How well do first-principles methods describe Br (Cmce)?

Debye temperature: calculated: r2SCAN+rVV10 155 K | experiment: 111 K (solid, calorimetric)
Bulk modulus: calculated: r2SCAN+D3(BJ) 12.92 GPa; rVV10 17.95 GPa; r2SCAN+rVV10 14.9 GPa | experiment: 14.3 GPa (solid); 12.2 GPa (solid)